Task: estimate the r²SCAN+rVV10 result for niobium dioxyfluoride (NbO2F) [Cc].
Answer: volume 13.8 Å³/atom

Task: estimate the r2SCAN result for KBi(SO4)2 [P-3].
Answer: ion-clamped dielectric constant 2.81, lowest zone-centre optical mode frequency -72 cm-1 and highest zone-centre phonon wavenumber with the longitudinal-optical (LO) correction 1279 cm-1